Calculated properties

compound  case  functional  remark  result
(H2)_i in a-InGaZnO4 (3 K/ps quench)  EF = E_CBM, with respect to H2(g)  HISS  a learned potential made the glass; not checked against measurements  std. dev. of E_form among sites neighboring voids where H2 does not dissociate (charge 0) 0.07 eV
(N2)_i in a-InZnO (In:Zn = 1:2)  EF = E_CBM, with respect to N2(g)  HSE06 (relaxed in HSE06)  a learned potential made the glass; not checked against measurements; without dispersion  standard deviation of the defect formation energy over void-adjacent sites (q = 0) 0.48 eV
one extra H2O molecule (intact or dissociated into two OH groups) in amorphous In-Ga-Zn-O (In:Ga:Zn = 1:1:2)  Fermi level at the conduction band minimum, against water vapour  HISS  a learned potential made the glass; not checked against measurements, and a related check on crystals missed; without dispersion  standard deviation over sites beside voids of the formation energy (charge 0, as two hydroxyls) 0.34 eV; standard deviation over sites beside voids of the formation energy (charge 0, as a whole molecule) 0.30 eV